Simulation summary

Q: What does r2SCAN+rVV10 give for the rosiaite-type manganese antimonate(11-20) surface (slab thickness = 5.2 Å) (remark: doubtful: the cell's symmetry or starting geometry may have kept it from a lower structure)?
A: The max. atomic spin moment m_s is 2.524 μB.

Task: estimate the DFT (PBEsol) result for a neutral Ir self-interstitial (Ir_i) in Ba2Rh3IrSn4 in P-4m2 (30-site supercell).
Answer: D(E) averaged from about 0.4 eV below to about 0.4 eV above E_F 0.587 states/eV per atom

Q: What does r2SCAN meta-GGA give for the ThCr2Si2-type BaRh2As2(101) surface (slab thickness = 3.8 Å)?
A: The average distance from each atom to its closest neighbor is 2.552 angstrom, the geometric slab thickness excluding atomic radii is 2.575 angstrom and the minimum interatomic distance is 2.354 angstrom.

Task: estimate the r2SCAN+rVV10 result for a (010)-oriented surface of germanium dioxide (GeO2) in Pna2_1 (slab thickness = 14.3 Å).
Answer: ionisation energy 8.14 eV

Task: estimate the r2SCAN meta-GGA result for Sn2GePb in C2/m.
Answer: D(E) averaged from about 0.4 eV below to about 0.4 eV above E_F 0.150 states/eV per atom

Task: estimate the vdW-DF3-opt1 result for Sc substituting for Y in SrYCuS3 in Cmcm (1 in 6) (remark: doubtful: it includes the strain energy of another functional's geometry).
Answer: ΔE_sub 0.51 eV

Q: What does DFT-LDA give for the PtNi2Cu5(100) surface in I4/mmm (slab thickness = 3.6 Å)?
A: The work function φ is 5.21 eV.

Task: estimate the rVV10 result for the (110) surface of Pd8Te in I4/mmm (11.7 Å film).
Answer: work function φ 5.25 eV

Q: What does HSE06 hybrid DFT give for Cd4Zn6SeS3Te6 in Cm (remark: doubtful: it includes the strain energy of another functional's geometry)?
A: The mixing energy relative to Cd2Zn3S2Te3 and Cd2Zn3Se2Te3 in the R3m structure is -4.840 meV/atom.

Task: estimate the DFT (PBEsol) result for the RbLi2AcBi2(11-20) surface in P-3m1 (slab thickness = 4.9 Å).
Answer: ionisation energy 3.24 eV

Task: estimate the DFT (PBEsol) result for the TaTi2SiC4(11-20) surface in P3m1 (slab thickness = 8.2 Å).
Answer: surface formation energy 2.01 J/m²

Task: estimate the HISS result for a (001)-oriented film of MoIrAl (thickness ≈ 11 Å, indexed as {10-10} in the underlying hexagonal cell, Cu substituted for the outermost Al).
Answer: work function φ 5.44 eV